Computed values

[r²SCAN+rVV10] a-SiO2 in the dried state (surface concentration of free OH: 1.4/nm²) with Si sites that are strained and exposed, reaction AsH3 → AsH2* + H* (with the H going to the surface's O, opening one of the surface's Si-O bonds), 1.45 nm² cell (remark: one patch of a glass that a learned potential made; the slab has a lower form): H–O separation at the saddle point for the bond that forms = 1.51 angstrom, As–Si separation at the saddle point for the bond that forms = 2.37 angstrom, dTS(As–H) of the bond cleaved in the reaction = 1.59 angstrom, dTS(O–Si) of the bond cleaved in the reaction = 2.14 angstrom, TS imaginary frequency (lower bound) = 1056 cm⁻¹, zero-point energy correction to the transition-state energy relative to the separated reactants = 0.00 eV